ruthenium (Ru) (P6$_{3}$/mmc), substitutional-interstitial Ti-B pair (Ti on the Ru site), supercell, N$_{sites}$ = 96 | r2SCAN | Ti–B separation in the most stable configuration found: 2.12 Å
an O vacancy with added Cl near the interface of amorphous ZrO2 on amorphous Al2O3, 0.1 Å into the amorphous Al2O3 from interface 1 | HSE06 (remark: one site in one model) | spin-only total magnetic moment of the supercell, charge state 0: 1 μB | minimum bond length at the Cl atom (Cl–Al bond), charge state 0: 2.238 Å | intrinsic atomic orbital (IAO) partial charge of Cl in charge state 0: -0.15 e | largest atomic Hirshfeld spin population, on Zr, charge state 0: 0.36 μB